tetragonal Mg2NiRh (P4/mmm) | r²SCAN | average volume of magnesium atoms by Bader partitioning: 5.2 Å3 | average volume of nickel atoms by Bader partitioning: 21.6 Å3 | average volume of rhodium atoms by Bader partitioning: 24.9 Å3
monoclinic Sr2Pd3Sb2 (C2/m) | r²SCAN | average volume of strontium atoms by Bader partitioning: 19.6 Å3 | average volume of palladium atoms by Bader partitioning: 24.1 Å3 | average volume of antimony atoms by Bader partitioning: 28.6 Å3
hexagonal NdPtSn (P-62m) | r²SCAN | average volume of neodymium atoms by Bader partitioning: 19.4 Å3 | average volume of platinum atoms by Bader partitioning: 26.6 Å3 | average volume of tin atoms by Bader partitioning: 23.0 Å3
rhombohedral Cs8Au4Br3Cl (R-3m) | r2SCAN+rVV10 | average volume of cesium atoms by Bader partitioning: 40.4 Å3 | average volume of gold atoms by Bader partitioning: 51.1 Å3 | average volume of bromine atoms by Bader partitioning: 47.7 Å3 | average volume of chlorine atoms by Bader partitioning: 41.2 Å3